Simulation summary

| Compound | Space group | Theory | Density of states within about 0.4 eV of the Fermi level [states/eV per atom] | Highest zone-centre vibration of the computed cell [cm⁻¹] | Energy of mixing from LaAgZnGa2 and LaAgHgGa2 in the I-4m2 structure [meV/atom] |
|---|---|---|---|---|---|
| La2Ag2ZnHgGa4 | C222 | DFT (PBEsol) | 0.410 | 239.1 | -2.801 |